Calculated properties

Q: What does rev-vdW-DF2 give for an ordered monolayer of the carboxylic acid C12H25NO2 (R-COOH → RCOO* + ½ H2, R = 11-aminoundecyl) on bare W(110) (3.54 molecules per nm², 1 per cell) (remark: this kind of calculation missed its lab check; such changes were mostly too negative; a carboxylate has bent over, and binds through its carbon too)?
A: The change in work function on coating is -2.01 eV.

Q: What does RPBE//rev-vdW-DF2 give for the reaction 3/2 [Al(N(CH3)2)3]2(g) + 2 Ni(CO)4(g) → Ni2Al3(s) + 9 CH3NCH2(g) + 8 CO(g) + 9/2 H2(g) (remark: this method missed its lab check, putting depositions too far uphill)?
A: The electronic reaction energy is 14.10 eV, the reaction free energy with each gas at 1 bar (200 °C) is -0.82 eV, the reaction free energy with each gas at 1 bar (300 °C) is -3.49 eV and the reaction free energy with each gas at 1 bar (400 °C) is -6.16 eV.

Q: What does RPBE//r2SCAN+rVV10 give for the removal of one surface atom as H2O(g) on reconstructed α-cristobalite SiO2(101) bearing NH2, after adsorption of 4.9 HCl/nm² (1.63 nm² cell) (remark: not checked against measurements; an upper bound; the surface is metastable, as it has a lower form)?
A: The removal energy (at the easiest site found, with any ligands taken from the surface) is 4.78 eV.

Task: estimate the rev-vdW-DF2 result for the reaction MoO2(acac)2* → MoO(acac)2* + O* on Mo(110) precovered with 9.1 CO per nm² (1.75 nm² cell, acac: acetylacetonate) (remark: this method missed its lab check on clean surfaces' barriers; the barrier may be too high, as the path starts above the reactants' lowest state).
Answer: activation barrier from the adsorbed reactant 0.65 eV and energy of the transition state relative to the gas-phase reactant -3.12 eV